Computed values

When LaY0.25Sc0.75O3/LaInO3 on Ba0.5Pb0.5SnO3(001) is calculated with a dielectric-dependent hybrid with spin–orbit coupling, the valence band offset ΔEv (positive if lower in LaInO3) is -0.184 eV, the computed energy gap of LaY0.25Sc0.75O3 is 6.271 eV and the computed energy gap of LaInO3 is 4.824 eV. We ran r2SCAN on Mo3Ni on amorphous HfSiO4 (remark: a learned potential made the glass) and found that its metal work function after separation from the dielectric is 4.151 eV and its work per unit area to separate the interface without relaxation is 1.368 J m-2. When P63/mmc MoTe2(0001) on F-43m BAs(111)B is calculated with r²SCAN+rVV10, the work of separation W_sep is 0.31 J m-2 and the shortest nearest-neighbour distance across the interface is 3.52 Å. We ran r²SCAN+rVV10 on R32 Ni3S2(10-11) on I4/mmm Ca4P2O(001) and found that its shortest nearest-neighbour distance across the interface is 2.22 Å and its interfacial dipole is 1.48 eV. We ran r²SCAN+rVV10 with HSE06 band edges on the ZrSiS/single-layer MoSSe (Se side down) junction (remark: this method failed a lab check: a barrier's change between two contacts, against spectra) and found that its electron barrier height is 1.255 eV and its hole barrier height is 0.692 eV. When a Tc3Zr electrode on Al2O3 is calculated with r2SCAN (remark: a learned potential made the glass; this method failed a lab check: effective work function on HfO₂), the metal gate effective work function is 4.025 eV. When Hf(10-11) on top of Cu2ZnSnSe4(100) is calculated with r²SCAN+rVV10 with HSE06 band edges (remark: this method failed a lab check: a barrier's change between two metals on one substrate), the electron barrier height is 0.04 eV and the hole barrier height is 0.73 eV. When W(110) on S-ended Ti2SC(0001) (211 MAX structure) is calculated with r²SCAN+rVV10, the work of separation W_sep is 3.13 J m-2, the work of adhesion (capped at twice the metal surface energy) is 3.13 J m-2, the θc is 102 deg and the interlayer distance at the interface is 1.85 Å. When ZrSi2 on N-terminated diamond(110) is calculated with r²SCAN with HSE06 band edges (remark: this method failed its lab check), the electron barrier height is 2.77 eV and the hole barrier height is 2.52 eV. When the ZrNi/ZnO(10-10) interface is calculated with r²SCAN with HSE06 band edges (remark: this method failed its lab check), the electron barrier height is -0.30 eV and the hole barrier height is 2.80 eV. When ScB12 on 4H-SiC(000-1) is calculated with r²SCAN with HSE06 band edges (remark: this method failed its lab check), the electron barrier height is 2.02 eV and the hole barrier height is 1.12 eV. When crystalline Ta3Be on amorphous HfO2 with 4.5 O/nm² between them is calculated with r2SCAN (remark: a learned potential made the glass; this method failed its lab check), the metal gate effective work function is 3.820 eV.